Simulation summary

[r2SCAN+rVV10] monoclinic In2GaBi in No. 11: colour CIELAB (L*) = 92, colour CIELAB (a*) = 0.00, colour CIELAB (b*) = 1, colour CIELAB (C*) = 1
[r²SCAN] TlCuPuS3 in Cmcm: site moments (Cu) = -0.11 μB, site moments (Pu) = 4.13 μB
[r2SCAN shifted to the HSE06 gap] trigonal Tl2Ni3PtS6 in No. 164: computed onset above band gap = 0.41 eV, onset of direct absorption at 10 per μm = 2.18 eV, direct absorption at 589 nm = 4.4 per μm, efficiency of an ideal solar cell 0.5 μm thick by direct absorption = 17.9 %
[r²SCAN] Ba2MgAg4Zn3 in P-4m2: width of hyperbolic range = 0.00 eV, mean interband ε2 from 800 to 2500 nm = 38